Cl on the O site in Sm2O2(CN2) in P-3m1, trigonal was studied in r2SCAN with HSE06 band edges (remark: further charges may be stable), where its no. of unpaired e⁻ (charge +1) equals 0.00, its no. of unpaired e⁻ (charge 0) equals 1 and its no. of unpaired e⁻ (charge -1) equals 0.00.
Within r2SCAN with HSE06 band edges, a Ge monovacancy in Al2Ge2O7 in C2/c, monoclinic (remark: further charges may be stable) is found to have a no. of unpaired e⁻ (charge +2) of 0.00, a no. of unpaired e⁻ (charge +1) of 1, a no. of unpaired e⁻ (charge 0) of 0.00, a no. of unpaired e⁻ (charge -2) of 0.00 and a no. of unpaired e⁻ (charge -4) of 0.00.
Within r2SCAN+rVV10 with HSE06 band edges, a Ga-on-Ag antisite in Ag2Ga2Te3Se in C2, monoclinic (remark: further charges may be stable) is found to have a no. of unpaired e⁻ (charge +2) of 0.00, a no. of unpaired e⁻ (charge +1) of 1 and a no. of unpaired e⁻ (charge 0) of 0.00.
Within r2SCAN with HSE06 band edges, the Ta self-interstitial in AgTaS3 in Cmcm, orthorhombic (remark: further charges may be stable) is found to have a no. of unpaired e⁻ (charge +2) of 1.